rMS-RPBEl run on Mo2SeTe3 [C2/m], sheet, 2 layers finished: IP = 4.99 eV
HSEsol run on MAX-phase Ti2GaC, (10-10) facet, film thickness 7.9 Å finished: calculated band gap E_g = 0.00 eV
BEEF-vdW run on Fe2PtNi [#139], (100) facet, film thickness 3.6 Å finished: near-Fermi-level density of states (DOS, window half-width ≈ 0.2 eV) = 1.042 states/eV per atom, spin polarization near E_F = -65.94 %, maximum local spin moment = 3.047 Bohr magnetons
HISS run on VW2Si6 [#21], (001) facet, film thickness 6.4 Å (remark: doubtful: it includes the strain energy of another functional's geometry) finished: surface energy γ = 2.52 J/m²
DFT-LDA run on TaWGe2Si2 [#123], neutral germanium on the tungsten site (GeW), relative to the pure elements, supercell of 24 atoms (remark: doubtful: it includes the strain energy of another functional's geometry) finished: E_f = 3.77 eV
GGA-PBEsol run on ordered In0.5GaAl0.5Se3 [#15] finished: bulk modulus B_0 = 57 GPa
HSE run on Zn5HgTe6 [P31m] finished: calculated band gap E_g = 1.77 eV
r2SCAN+D3(BJ) run on ordered ScSbSe1.5S1.5 [#6] finished: cell volume per atom = 24.7 A^3/atom
r²SCAN run on wolframite-type InVO4 [P2/c], Ca substituting for In, 1 in 4 finished: substitution energy E_sub = -1.45 eV
MGGAC run on CdO [I4/m], neutral Cd vacancy, 24-atom cell finished: total magnetization of the cell = 0.001 Bohr magnetons, maximum local spin moment = 0.690 Bohr magnetons
DFT-LDA run on KHTe [#1], iodine atom occupying a tellurium lattice site (ITe) (6-fold site), 1 out of 12 finished: calculated energy of the lowest unoccupied state relative to the highest occupied state = 0.000 eV
HSE run on CdIn2O4 [#141], platinum atom occupying a cadmium lattice site (PtCd), 1 out of 4 (remark: doubtful: the moment doesn't fit the electron count, so bands are partly filled on this k-mesh) finished: calculated widest band gap in the vicinity of the Fermi level = 1.350 eV, calculated energy of the lowest unoccupied state relative to the highest occupied state = 0.000 eV, total magnetization of the cell = 2.5 Bohr magnetons, maximum local spin moment = 1.528 Bohr magnetons